Calculations on Bi_Ge in SrCu2GeSe4 in Ama2, no. 40 (1-in-4 replacement) with DFT (r2SCAN) yield a substitution energy of 1.11 eV.
With DFT (r2SCAN), we obtain for HfNb5Pd4Al6 in Amm2, no. 38 a density of 7.491 g/cm³, a mean NN distance of 2.747 Å, a unit-cell edge length a of 5.943 Å, a lattice constant b of 12.62 Å, a lattice parameter c of 7.272 Å and a mean interatomic distance between hafnium and its 12 nearest neighbouring atoms of 2.894 Å.
Calculations on Ga_Sn in Pd6SnBi2 in Cm, no. 8 (1-in-4 replacement) with BEEF-vdW yield a density of states N(E) averaged over approximately EF ± 0.4 eV of 0.401 states/eV per atom.
With BLYP, we obtain for RuPt in R-3m a density of states N(E) averaged over approximately EF ± 0.4 eV of 1.303 states/eV per atom.
With DFT-PBEsol, we obtain for Sc4TiN4 in I4/m, no. 87 (remark: without LO-TO splitting) a highest phonon wavenumber at q = 0 (without LO–TO splitting) of 601 cm⁻¹.
Calculations on a (010) slab of FePdSb4 in P21/c, no. 14 (d_slab = 12.7 Å) with WC (remark: doubtful: the cells may differ in a second way, such as a distortion that only some of them made, so their differences needn't come from the stated change) yield a WF of 4.19 eV.
Calculations on Y2RuFe3 in P63/mmc, no. 194 with PBEsol+DMFT yield a largest screened d-shell local moment in the paramagnetic phase of 1.245 μ_B and a largest instantaneous d-electron local moment of 2.145 μ_B.
With DFT-PBEsol, we obtain for a (10-10) slab of CrPdAs in P-62m, no. 189 (d_slab = 5.6 Å) a mean NN distance of 2.464 Å, a film thickness (nucleus to nucleus) of 3.874 Å and a smallest interatomic separation of 2.430 Å.